Task: estimate the r2SCAN result for the (11-20) CuSTeZn surface [R3m, rhombohedral] (7.6 Å thin film).
Answer: average nearest-neighbor distance 2.306 Å, height difference between the highest and lowest nuclei in the film 6.056 Å and separation of the closest pair of atoms 2.170 Å

Q: What does PBEsol give for gallium at the aluminum position (Ga_Al) in Al2F8KRb [Cmmm, orthorhombic] (on 1 of 4 sublattice sites)?
A: The lattice parameter a is 7.261 Å, the unit cell dimension b is 7.263 Å, the c-axis lattice parameter is 6.253 Å, the average nearest-neighbor distance at the 6-coordinate dopant site is 1.888 Å and the relative change in mean atomic volume is 1.947 %.

Task: estimate the r²SCAN+rVV10 result for AsBi2SbSe3Te3 [Pm, monoclinic].
Answer: calculated energy band gap 0.17 eV

Q: What does MACE-MPA-0 (machine-learned potential) give for N2TaV [Pmm2, orthorhombic]?
A: The volume per atom is 9.9 Å³ per atom.